Calculated properties

At the AMSET without the carriers' screening of phonons (r²SCAN's bands fitted to HSE06's, with spin-orbit coupling) level, CdAlSbS in Pmn21 (temperature: 300, bands: hse06, carriers: holes, doping: 19) shows a Seebeck coefficient calculated with AMSET at 300 K and a hole concentration of 10¹⁹ cm⁻³ of 271 uV/K, a p-type PF_max (AMSET, 300 K) of 9.8 μW/(cm K²), a doping-optimised p-type AMSET power factor along the most favourable axis at 300 K of 24.2 μW/(cm K²), a ratio of the maximum p-type power factor along the best axis to the worst-axis power factor at the same carrier concentration (AMSET, 300 K) of 649.9 and a p-type zT_max at 300 K for an assumed κ_lat of 0.26.
At the AMSET without the carriers' screening of phonons (r²SCAN's bands fitted to HSE06's, with spin-orbit coupling) level, wurtzite-stannite Cu2HgGeS4 in Pmn21 (temperature: 300, bands: hse06, carriers: holes, doping: 19) shows a Seebeck coefficient calculated with AMSET at 300 K and a hole concentration of 10¹⁹ cm⁻³ of 356 uV/K.
According to AMSET without the carriers' screening of phonons (r²SCAN's bands fitted to HSE06's, with spin-orbit coupling), CdBeSe₂ in I4̄2d (temperature: 300, bands: hse06, carriers: holes, doping: 19) has a Seebeck coefficient calculated with AMSET at 300 K and a hole concentration of 10¹⁹ cm⁻³ of 270 uV/K, a p-type PF_max (AMSET, 300 K) of 5.4 μW/(cm K²), a doping-optimised p-type AMSET power factor along the most favourable axis at 300 K of 5.7 μW/(cm K²), a ratio of the maximum p-type power factor along the best axis to the worst-axis power factor at the same carrier concentration (AMSET, 300 K) of 1.2 and a p-type zT_max at 300 K for an assumed κ_lat of 0.13.
According to AMSET in r²SCAN, AlS (aluminum monosulfide) in P6₃/mmc (temperature: 300, carriers: holes, doping: 19) has a Seebeck coefficient calculated with AMSET at 300 K and a hole concentration of 10¹⁹ cm⁻³ of 401 uV/K.
According to AMSET without the carriers' screening of phonons (r²SCAN's bands fitted to HSE06's, with spin-orbit coupling), Cu2ZnSiSe2S2 in P1 (temperature: 300, bands: hse06, carriers: holes, doping: 19) has a Seebeck coefficient calculated with AMSET at 300 K and a hole concentration of 10¹⁹ cm⁻³ of 291 uV/K, a p-type PF_max (AMSET, 300 K) of 9.0 μW/(cm K²), a doping-optimised p-type AMSET power factor along the most favourable axis at 300 K of 11.8 μW/(cm K²), a ratio of the maximum p-type power factor along the best axis to the worst-axis power factor at the same carrier concentration (AMSET, 300 K) of 1.5 and a p-type zT_max at 300 K for an assumed κ_lat of 0.18.